DFT results

clean, distorted cubic TaN(100) surface, surface Ta atom (bonded to 5 N, and to N of the adsorbate; 0.6 Å below the adsorbate-free surface's top heavy atom; one of 2 alike) beside intact adsorbed N2H4, adsorbate coverage of 0.65 per nm²
functional: RPBE ΔSCF on r2SCAN+rVV10 geometries
remark: its lab check passed, but had no case like this; the thin slab distorts; the surface is metastable, as it has a lower form; the slab is probably too thin, so it may be 0.4 eV off; its calibration, in a metal, may not carry over
Ta 4f7/2 core-level binding energy relative to EF (calibrated against one experimental peak): 23.66 eV